Simulation summary

| formula | case | theory | ¹⁷O principal hyperfine coupling constant (smallest in magnitude) [MHz] | oxygen-17 hyperfine interaction tensor eigenvalue with the middle absolute value [MHz] | largest-magnitude principal value of the ¹⁷O hyperfine tensor [MHz] | core-polarization contribution to the ¹⁷O isotropic hyperfine coupling constant [MHz] |
|---|---|---|---|---|---|---|
| alpha-Al2O3 | Mg_Al–Mg_Al complex, charge -1, spin 1/2, about C1 symmetry, nucleus: O with 2 Al at 1.83 to 1.95 Å and 2 Mg at 2.02 to 2.29 Å, with the most spin | HSE | 71.2 | 71.9 | -275 | 96.3 |